First-principles data

Formula & Case & Theory & Remark & Isotropic ⁶⁷Zn hyperfine coupling constant [MHz] & Smallest-magnitude ⁶⁷Zn A-tensor principal component [MHz] & Principal value of A(⁶⁷Zn) with the second-largest magnitude [MHz] & ⁶⁷Zn hyperfine principal value (largest in magnitude) [MHz] \\
\hline
low-density a-InGaZnO$_{4}$ model with ρ = 5.24 g·cm⁻³ & Zn atom (neighbours O at 1.95, 1.96 and 1.97 Å; nearest metal Zn at 2.79 Å; 2.14 Å from the defect) at an O vacancy with one H 3.8 Å away (charge 0; as H on metal; the missing O was bonded to 1 In and 2 Zn; the metals nearest to the vacant site are Zn at 1.8 Å, In at 1.9 Å, Zn at 2.1 Å, Zn at 2.5 Å and Zn at 3.2 Å) & HSE06 on r2SCAN geometries & not checked against measurements; a learned potential made the glass; the isotropic part lacks core polarization; this form is never the stable one in HSE06 & 34.8 & 29.2 & 31.6 & 43.5 \\